When VN (space group Fm-3m) (in shear on (001) along [110], other stresses relaxed) is calculated with r²SCAN (remark: in r2SCAN the structure is unstable, or nearly so, even before it's strained; run without spin, though a magnetic state lies lower at the highest stress), the deformation energy (1.4% strain in shear) is 0.8 meV per atom, the deformation energy (3.5% strain in shear) is 4.8 meV per atom, the deformation energy (7% strain in shear) is 18.7 meV per atom, the deformation energy (10.5% strain in shear) is 40.4 meV per atom, the deformation energy (14% strain in shear) is 68.3 meV per atom and the deformation energy (17.5% strain in shear) is 100.9 meV per atom.